{"compound": "α-cristobalite SiO2(101) with a single-silanol density of 4.9 nm⁻²", "system": "band of the bend of NH bonded to C and Hf (mixed with the rock of CH3 bonded to N; the higher in wavenumber of 2 such; one mode per cell) at the reacting site after the step O-HfCl3* + MeNH2 → O-HfCl2(NHMe)* + HCl (earlier: HfCl4 binds at O-H and loses Cl as HCl), 1.6 nm² supercell", "method": "GGA-PBEsol", "remark": "not checked against measurements; another conformer than in r2SCAN+rVV10; the product may have lower forms; rough, from few k-points", "infrared band strength per cell, summed over the two in-plane axes [km/mol]": 34}